Simulation summary

We ran HSE on N_O in cubic O₃Sc₂ (net magnetization 1 μB (q = +4), 2 μB (q = +3), metastable geometry for q = +3) (remark: it has rearranged away from the named sites; one charge is never the lowest (negative U); a lower electronic state was found; such energies were too low in their lab check) and found that its vertical PL energy, conduction band electron captured by the defect at q = +4 is 1.19 eV, its vertical excitation energy from the defect level to the CBM, initial charge state +3 is 3.51 eV, its photon energy of vertical emission on hole capture at charge +3, if radiative is 2.20 eV and its vertical photoionization energy for hole emission from charge state +4 is 4.52 eV. When Be on Ga's site in beta-Ga2O3 (space group C2/m) (on the Ga site with 4 O neighbours at a mean 1.84 Å, net spin 2 μB at charge +1 and 1 μB at charge 0) is calculated with DD-r²SCAN (remark: the same atoms are lower as another defect; such values missed their lab check), the vertical PL energy, conduction band electron captured by the defect at q = +1 is 2.71 eV. When the (Mg_C + V_C) complex in cubic diamond (C) (spin magnetic moments of 2 and 1 μB in charge states -2 and -3, respectively) is calculated with HISS (remark: an unsure charge correction; such values missed their lab check), the vertical PL energy, conduction band electron captured by the defect at q = -2 is 1.31 eV, the vertical excitation energy from the defect level to the CBM, initial charge state -3 is 1.57 eV, the photon energy of vertical emission on hole capture at charge -3, if radiative is 4.45 eV and the vertical photoionization energy for hole emission from charge state -2 is 4.71 eV. We ran HSE on Zrᵢ in monoclinic O₂Zr (space group P2₁/c) (spin magnetic moments of 1 and 0 μB in charge states +1 and 0, respectively) (remark: such energies were too low in their lab check) and found that its vertical PL energy, conduction band electron captured by the defect at q = +1 is 0.16 eV and its vertical excitation energy from the defect level to the CBM, initial charge state 0 is 1.36 eV.